| formula | case | theory | remark | result |
|---|---|---|---|---|
| gaseous RuS3 | name: ruthenium trisulfide | ωB97X-D3(BJ) | - | Hirshfeld atomic charge of Ru 0.31 e; Hirshfeld (stockholder) charge of each S atom -0.10 e |
| (0001)-oriented β-Si3N4 with 6.0 NH2 and 6.0 NH surface species per nm² | band of the antisymmetric deformation of CH3 bonded to N (4 modes per cell) at the reacting site after the step N-H* + SiMe3(NMe2) → N-SiMe2(NMe2)* + CH4, 1.5 nm² cell | r²SCAN+rVV10 | such values missed their lab check in r2SCAN+rVV10; the product may have lower forms | harmonic wavenumber of the lowest mode in the band 1462 cm⁻¹; position of the band's highest-lying mode in the harmonic approximation 1507 cm⁻¹; harmonic wavenumber ν̃ probed by a surface-normal electric field 1493 cm⁻¹; harmonic IR band position for light polarized parallel to the surface 1481 cm⁻¹ |
| bare RuAl(110) | surface Ru atom (bonded to 6 Al and 4 Ru, and to O of the adsorbate; 0.1 Å above the adsorbate-free surface's top heavy atom) beside reacted MoO2Cl2 (split into Cl2MoO (on Al and Ru) and O (on Al and Ru)), coverage 1.00 per nm² | RPBE ΔSCF on r²SCAN+rVV10 geometries | its lab check passed, but had no case like this; other products may be lower | ruthenium 3d5/2 core-electron binding energy shift (ΔCEBE) from the same level in the substrate 0.03 eV |
| formation of RuH(C6H6)(OH) from Ru(C6H6) and H2O by gas-phase oxidative addition | - | ωB97X-D3(BJ) (ωB97X-V for some structures) | - | singlet TS entropy relative to isolated reactants (T = 298 K, p = 1 bar) -137.2 J/(mol K); ZPVE term in the enthalpy barrier for the singlet channel with respect to infinitely separated reactants -2.1 kJ/mol |
| bare Cu(111) versus amorphous Si3N4 with 4.3 NH2 and 4.3 NH per nm² | initial uptake of HfCl4 after the inhibitor pivalic acid (100 Pa; a layer with a one-molecule gap in each cell wherever it stays), precursor at 10 Pa | transition-state theory on r²SCAN+rVV10 (no better than guessing on published processes) | this method missed its lab check on sticking probabilities; first steps on ideal surfaces, not a film's selectivity; one patch of a glass that a learned potential made; the limits are for a further step that takes 1 s or no time; the slab has a lower form; this approach missed its lab check on selectivity; uptake on Cu(111) is rough; uptake on Si3N4 is rough | lower limit of log_10[R_uptake(Cu(111))/R_uptake(Si3N4)] at 150 °C 0.0; orders of magnitude by which uptake on Cu(111) is faster than on Si3N4 at 150 °C, upper limit 11.4 |
| gaseous SiBr2 | name: dibromosilylene | ωB97M-V//ωB97X-D3(BJ) | - | IE_v 9.67 eV; adiabatic ionisation potential (AIP) 9.28 eV |
| fully passivated Si(100)-2×1 with one OH on each dimer atom along one side of the row and one H on each along the other | band of the rock of CH3 bonded to N (mixed with the rock of CH3 bonded to C; the higher in wavenumber of 2 such; 3 modes per cell) at the reacting site after the step O-H* + Hf(NEtMe)4 → O-Hf(NEtMe)3* + HNEtMe, 1.2 nm² cell | DFT-PBEsol | the product may have lower forms | intensity-weighted centroid of the harmonic frequencies 1210 cm⁻¹ |
| GaAs | nearest-neighbor Si_As–H_i pair, charge 0, nearly C3v symmetry, local vibrational mode: the 3rd highest of 6, mainly a stretch of Ga-Si | PBEsol at r²SCAN's lattice | - | ω_harm (64-site cell, 1 k-point) 445 cm⁻¹ |